First-principles data

Within HSE06 hybrid DFT, the Zr_Al-F_O associate in alpha-Al2O3 (charge -1, spin 1/2, about C1 symmetry, nucleus: Al with 5 O at 1.81 to 2.06 Å, 2.67 Å from the atom with the most spin) is found to have a quadrupole coupling eQVzz/h of ²⁷Al of -9.81 MHz, a field-gradient asymmetry η of 0.46, a net spin on the atom (in its Voronoi cell) of 0.073 electrons, a net s spin on the atom (in its PAW sphere) of 0.012 electrons, a net p spin on the atom (in its PAW sphere) of 0.019 electrons and a net d spin on the atom (in its PAW sphere) of 0.008 electrons. The Li_Al-Hf_Al associate in wurtzite AlN (charge 0, spin 1/2, about C1 symmetry, nucleus: Al with 4 N at 1.87 to 1.89 Å, 1.89 Å from the atom with the most spin, the lower in isotropic coupling's size of 2 such) was studied in HSE06 hybrid DFT (remark: the sign means little, as η is near 1), where its quadrupole coupling eQVzz/h of ²⁷Al equals 3.24 MHz and its field-gradient asymmetry η equals 0.96. Within PBEsol on HSE06 geometries, the V_O-Al_Hf associate in ferroelectric orthorhombic HfO2 (charge +2, spin 1/2, on the O site with 4 Hf at a mean 2.18 Å, about C1 symmetry, nucleus: Al with 6 O at 1.92 to 1.96 Å, part of the defect, 1.93 Å from the atom with the most spin) (remark: the electron may be partly the host's own) is found to have a quadrupole coupling eQVzz/h of ²⁷Al of 2.82 MHz and a net spin on the atom (in its Voronoi cell) of -0.006 electrons.